Simulation summary

r²SCAN+U shifted to the HSE06 gap run on triclinic KMo₂P₄O₁₄ [P-1] finished: RI (long-wavelength limit) = 1.78, ε_inf = 3.16, refractive index n (λ = 589 nm) = 1.75, static electronic birefringence = 0.089, birefringence at 589 nm = 0.073, direct absorption onset at α = 1 μm⁻¹ = 1.47 eV
DFT (r2SCAN) run on tetragonal Rh₄Ca₂Ge₃Sb [P-4m2] finished: optical reflectivity R at 450 nm = 46 %, optical reflectivity R at 550 nm = 51 %, optical reflectivity R at 633 nm = 62 %, optical reflectivity R at 650 nm = 63 %